First-principles data

## CdCsErTe3 in Cmcm, under uniaxial strain of +1.5% in the [001] direction, other dimensions fixed
DFT (PBEsol) results
average nearest-neighbor distance ⟨d_NN⟩: 3.015 angstrom
min. Cd–1NN distance: 2.783 angstrom
distance from cadmium to the furthest atom in its first coordination sphere: 2.834 angstrom

## Sc4As3S in Cmmm
DFT (r2SCAN) results
V/N: 20 A^3/atom

## BaIn6Si2 in P4/mmm
hybrid DFT (HSE06) results
N(E) within ~0.2 eV of E_F: 0.431 states/eV per atom

## NaBi2S3F in P21/m
PET-MAD-S 1.6 (machine-learned potential) results
V/N: 23 A^3/atom